According to r2SCAN, Rh2 Sb1 Sc1 Te1 Ti1 (P-4m2) has an energy of formation of -1.1 eV/atom.